First-principles data

At the r2SCAN+rVV10 level, the reaction O-H* + O-HfCl3* → (O)2HfCl2* + HCl (later ligand exchange; following O-H* + HfCl4 → O-HfCl3* + HCl; the grafted Hf is bonded to one O and one OH of the surface) on amorphous HfO2 with a surface OH concentration of 6.7 per nm² (1.19 nm² simulation cell) (remark: one patch of a glass that a learned potential made) shows a zero-point energy difference between transition state and initial state of -0.13 eV. At the r2SCAN+rVV10 level, the etch step (*Ge)(*GeH)2Ge(OH) + HF(g) → (*Ge)(*GeH)GeF(OH) + *GeH2 (HF breaking the Ge-Ge chain bond) on H-terminated Ge(110) (one H per surface Ge atom) (lateral cell size: 1.36 nm²) shows a zero-point energy term ΔZPE in the reaction barrier from the adsorbed state of -0.15 eV, a zero-point energy difference, transition state minus isolated reactants of -0.07 eV, a ΔZPE for reactant adsorption of 0.08 eV and a ΔZPE_rxn (separated reactants → product) of 0.02 eV.